Simulation summary

crystal  space group  system  experiment  method  result
cubic PbTiO3  Pm-3m  at 7.5 GPa  PbTiO3 (P4mm) at ambient pressure: density 7.9 g/cm³ (single crystal); PbTiO3 (cubic, Pm-3m) at ambient pressure: a = 3.97 Å  PBEsol  lattice parameter a 3.871 Å; calculated density 8.675 g/cm^3; average nearest-neighbor distance 2.096 Å; minimum first-shell distance around O 1.936 Å; longest O bond length in the first coordination shell 1.936 Å; volumetric change -3.550 %
Mo3TlTe3  #176  -  -  HSE06  calculated Eg 0.00 eV
CuBiO2  P4mm  -  -  PBE  volume per atom 15.1 Å^3/atom
Ag2InSn  #65  (010) in-plane biaxial strain of +2%  -  PBE  volume per atom 21.9 Å^3/atom